rev-vdW-DF2 gives the band of the bend of OH bonded to Si (mixed with the Si-O stretch of O bonded to Mg and Si; one mode per cell) at the reacting site after the step O-SiMe3* + MgCp2 → O-Mg(C5H5)* + Si(C5H5)Me3 (earlier: SiMe3(NMe2) binds at O-H and loses NMe2 as HNMe2) on α-cristobalite SiO2(101) with 4.9 single silanols per nm² (1.6 nm² cell) (remark: such values missed their lab check in r2SCAN+rVV10; the product may have lower forms) a harmonic wavenumber of 1034 cm-1.